Simulation summary

DFT-HSE06 run on monoclinic HfO2 (space group P21/c), S on O's site next to interstitial O (remark: S_O–O_i(+4) has rearranged away from the named sites) finished: total magnetic moment in charge state +4 = 0 μB
DFT-HSE06 run on α-quartz silica, boron-tin pair (B(Si)–Sn(Si)) finished: total magnetic moment in charge state 0 = 1 μB
DFT-HSE06 run on α-alumina, hydrogen-oxygen pair (Hᵢ–Oᵢ) finished: total magnetic moment in charge state +2 = 1 μB, total magnetic moment in charge state +1 = 0 μB, total magnetic moment in charge state -1 = 0 μB
DFT-HSE06 run on zinc-blende gallium arsenide, gallium-magnesium pair (Ga(As)–Mg(Ga)) finished: total magnetic moment in charge state +3 = 0 μB, total magnetic moment in charge state 0 = 1 μB, total magnetic moment in charge state -1 = 0 μB, total magnetic moment in charge state -2 = 1 μB
DFT-HSE06 run on zinc-blende silicon carbide, nitrogen-vacancy pair (N(C)–V(C)) finished: total magnetic moment in charge state +3 = 0 μB, total magnetic moment in charge state +2 = 1 μB, total magnetic moment in charge state +1 = 0 μB, total magnetic moment in charge state 0 = 1 μB, total magnetic moment in charge state -1 = 0 μB
DFT-HSE06 run on diamond cubic Si (space group Fd-3m), S on Si's site next to interstitial Ni (remark: S_Si–Ni_i(-1) has rearranged away from the named sites) finished: total magnetic moment in charge state -1 = 1 μB
DFT-HSE06 run on zinc-blende Si₀.₅Ge₀.₅ (space group F-43m, no. 216), vacancy-oxygen pair (V(Ge)–Oᵢ), ordered alloy phase (remark: the host may rearrange around v_Ge–O_i(-1); v_Ge–O_i can rearrange into a lower defect) finished: total magnetic moment in charge state -1 = 1 μB
DFT-HSE06 run on beta-silicon nitride (space group P6₃/m, no. 176), aluminum substituting for silicon finished: total magnetic moment in charge state 0 = 1 μB, total magnetic moment in charge state -1 = 0 μB
DFT-HSE06 run on α-tin monoxide (space group P4/nmm, no. 129), fluorine substituting for oxygen finished: total magnetic moment in charge state +1 = 0 μB
DFT-HSE06 run on diamond (carbon), nitrogen-silicon pair (N(C)–Si(C)) finished: total magnetic moment in charge state +1 = 0 μB, total magnetic moment in charge state 0 = 1 μB, total magnetic moment in charge state -1 = 0 μB
DFT-HSE06 run on monoclinic ZrO2 (space group P21/c), Mg on Zr's site next to a vacancy of O (remark: the host may rearrange around Mg_Zr–v_O(+2)) finished: total magnetic moment in charge state +2 = 0 μB
DFT-HSE06 run on IGZO (space group P2/m, no. 10), lithium-vacancy pair (Li(Zn)–V(Ga)), ordered alloy phase (remark: the host may rearrange around Li_Zn–v_Ga(+1); Li_Zn–v_Ga can rearrange into a lower defect; another spin is within 0.1 eV) finished: total magnetic moment in charge state +1 = 1 μB
DFT-HSE06 run on quartz-type germanium dioxide, hafnium-yttrium pair (Hf(Ge)–Y(Ge)) (remark: the host may rearrange around Hf_Ge–Y_Ge(+1); a lower state of Hf_Ge–Y_Ge(+1) may be missing) finished: total magnetic moment in charge state +1 = 2 μB
DFT-HSE06 run on rutile tin dioxide, antimony-vacancy pair (Sb(Sn)–V(Sn)) (remark: Sb_Sn–v_Sn can rearrange into a lower defect) finished: total magnetic moment in charge state -2 = 1 μB, total magnetic moment in charge state -3 = 0 μB
DFT-HSE06 run on rutile titanium dioxide, fluorine-vacancy pair (F(O)–V(Ti)) (remark: sensitive to the host's soft mode; the host may rearrange around F_O–v_Ti(+1); F_O–v_Ti can rearrange into a lower defect) finished: total magnetic moment in charge state +1 = 2 μB
DFT-HSE06 run on 2H-MoS2 (space group P63/mmc), O on S's site next to Ti on Mo's site finished: total magnetic moment in charge state 0 = 0 μB, total magnetic moment in charge state -1 = 1 μB, total magnetic moment in charge state -2 = 0 μB